Calculated properties

With rev-vdW-DF2, we obtain for P substituting for Se (site 1 of 3) in TiSn4S7Se3 (P3m1) (16.7% P) (remark: doubtful) a total spin moment per cell of 0.142 Bohr magnetons and a maximum site-projected spin moment of 0.036 Bohr magnetons.
With DFT (r2SCAN), we obtain for a neutral missing Mo atom in double perovskite MoLa<sub>2</sub>LiO<sub>6</sub> (40 atoms/cell) a total spin moment per cell of 2 Bohr magnetons.
Calculations on As substituting for Te in Ga2Se2Te (I41md) (1 in 6) with DFT (PBEsol) yield a total spin moment per cell of 1 Bohr magnetons and a maximum site-projected spin moment of 0.402 Bohr magnetons.
With DFT (PBEsol), we obtain for a substitutional Rh impurity at the Mg site in cubic MgO<sub>2</sub> (site fraction 1/8) a total spin moment per cell of 1 Bohr magnetons and a maximum site-projected spin moment of 0.438 Bohr magnetons.
Calculations on a substitutional Pt impurity at the Ni site in orthorhombic Al<sub>6</sub>Cu<sub>3</sub>Ni<sub>2</sub>Co (Cmmm, No. 65) (site fraction 1/4) with HSE12s (remark: doubtful) yield a total spin moment per cell of 2.684 Bohr magnetons and a maximum site-projected spin moment of 1.661 Bohr magnetons.
With r²SCAN+rVV10, we obtain for a substitutional Pd impurity at the Al site in rock-salt AlN (site fraction 1/27) a total spin moment per cell of 1 Bohr magnetons and a maximum site-projected spin moment of 0.573 Bohr magnetons.
With DFT (r2SCAN), we obtain for a neutral missing Mn atom in cubic MnCsCl<sub>3</sub> (40 atoms/cell) a total spin moment per cell of 3.001 Bohr magnetons and a maximum site-projected spin moment of 4.459 Bohr magnetons.
Calculations on a substitutional C impurity at the N site in rhombohedral BN (site fraction 1/32) with rVV10 yield a total spin moment per cell of 1 Bohr magnetons and a maximum site-projected spin moment of 0.254 Bohr magnetons.
With rVV10, we obtain for a substitutional Sc impurity at the Mo site (site 1 of 2) in monoclinic MoWS<sub>4</sub> (Cm, No. 8) (site fraction 1/6) (remark: doubtful) a total spin moment per cell of 0.255 Bohr magnetons and a maximum site-projected spin moment of 0.074 Bohr magnetons.
With DFT (PBEsol), we obtain for the Sb(Se) defect (next to 3 Cu and 1 Ta) in ordered Cu3Ta0.5Nb0.5Se4 (I-4m2) (1 in 16) (remark: doubtful) a total spin moment per cell of 0.075 Bohr magnetons and a maximum site-projected spin moment of 0.009 Bohr magnetons.
Calculations on a substitutional Bi impurity at the Mo site (site 3 of 3) in a sheet of Mo<sub>3</sub>W<sub>2</sub>S<sub>2</sub>Se<sub>8</sub> (site fraction 1/6) with DFT (LDA) (remark: doubtful) yield a total spin moment per cell of 0.922 Bohr magnetons and a maximum site-projected spin moment of 0.396 Bohr magnetons.
Calculations on As substituting for Se (site 3 of 3) in K2TeSe3 (P21/c) (1 in 12) with r²SCAN+D3(BJ) (remark: doubtful) yield a total spin moment per cell of 0.500 Bohr magnetons and a maximum site-projected spin moment of 0.151 Bohr magnetons.
With r²SCAN+D3(BJ), we obtain for Si substituting for Ga in TlGaF6 (R-3) (1 in 4) (remark: doubtful) a total spin moment per cell of 0.407 Bohr magnetons and a maximum site-projected spin moment of 0.033 Bohr magnetons.
With DFT (r2SCAN), we obtain for a substitutional Se impurity at the Cl site (site 1 of 2) in rhombohedral MnPbNa<sub>2</sub>Cl<sub>6</sub> (R3, No. 146) (site fraction 1/24) a total spin moment per cell of 19 Bohr magnetons and a maximum site-projected spin moment of 4.566 Bohr magnetons.
Calculations on a substitutional Cr impurity at the Ti site (site 4 of 5) in rhombohedral Ti<sub>5</sub>ZrHf<sub>2</sub>N<sub>8</sub> (R3m, No. 160) (dopant: Cr, 6.67%) with hybrid DFT (HSE06) yield a total spin moment per cell of 2.799 Bohr magnetons and a maximum site-projected spin moment of 2.423 Bohr magnetons.
With rVV10, we obtain for Hg substituting for Ga (site 1 of 3) in monoclinic GaTe (C2/m) (5.56% Hg) (remark: doubtful) a total spin moment per cell of 0.136 Bohr magnetons and a maximum site-projected spin moment of 0.015 Bohr magnetons.
With DFT (r2SCAN), we obtain for a substitutional I impurity at the S site (site 2 of 3) in orthorhombic ScNaP<sub>2</sub>S<sub>6</sub> (Fdd2, No. 43) (site fraction 1/24) a total spin moment per cell of 1 Bohr magnetons and a maximum site-projected spin moment of 0.220 Bohr magnetons.
With r²SCAN+rVV10, we obtain for Ge substituting for Al in AlVO4 (F-43m) (1 in 8) a total spin moment per cell of 1 Bohr magnetons and a maximum site-projected spin moment of 0.197 Bohr magnetons.
With WC, we obtain for a substitutional Cu impurity at the Mg site in trigonal MgCa<sub>2</sub>O<sub>3</sub> (P-3m1, No. 164) (site fraction 1/4) a total spin moment per cell of 1 Bohr magnetons and a maximum site-projected spin moment of 0.567 Bohr magnetons.
With DFT (r2SCAN), we obtain for a substitutional Be impurity at the Bi site in rhombohedral double perovskite TaBiBa<sub>2</sub>O<sub>6</sub> (site fraction 1/4) (remark: doubtful) a total spin moment per cell of 0.407 Bohr magnetons and a maximum site-projected spin moment of 0.021 Bohr magnetons.
With r²SCAN+D3(BJ)-ATM, we obtain for a neutral Sr vacancy in LiSr2AgO4 (P4/mmm) (32-atom cell) a total spin moment per cell of 2 Bohr magnetons and a maximum site-projected spin moment of 0.149 Bohr magnetons.
Calculations on monoclinic Al<sub>8</sub>IrCu<sub>7</sub>O<sub>16</sub> (C2/m, No. 12) (pair in the middle configuration) with r²SCAN+D3(BJ)-ATM yield a total spin moment per cell of 4 Bohr magnetons and a maximum site-projected spin moment of 0.856 Bohr magnetons.
Calculations on a neutral Li interstitial in V2WMoS8 (P-6m2) (36-atom cell) with HSE03 yield a total spin moment per cell of 5.028 Bohr magnetons and a maximum site-projected spin moment of 1.173 Bohr magnetons.
With r²SCAN+rVV10, we obtain for a substitutional Mn impurity at the Li site in orthorhombic Li<sub>2</sub>KAs (Pmmn, No. 59) (site fraction 1/32) (remark: doubtful: the moment doesn't fit the electron count, so bands are partly filled on this k-mesh) a total spin moment per cell of 4.25 Bohr magnetons and a maximum site-projected spin moment of 4.014 Bohr magnetons.